Calculations on SnO2(100) (P4_2/mnm) with a ScAl3(110) (Pm-3m) overlayer with r2SCAN+rVV10 yield a shortest distance across of 1.75 Å and an interface dipole of -2.44 eV.
Calculations on CdCN2(01-12) (R-3m) with a PtGe2(110) (Pnnm) overlayer with r2SCAN+rVV10 yield a shortest distance across of 2.05 Å and an interface dipole of 0.67 eV.
With r2SCAN+rVV10, we obtain for HfSe2(0001) (P-3m1) with an YB6(111) (Pm-3m) overlayer a shortest distance across of 2.71 Å and an interface dipole of -0.80 eV.
With r2SCAN+rVV10, we obtain for AlGaN2(010) (Pmc2_1) [wurtzite (10-10)] with a TaN(100) (Fm-3m) overlayer a shortest distance across of 1.93 Å and an interface dipole of -1.13 eV.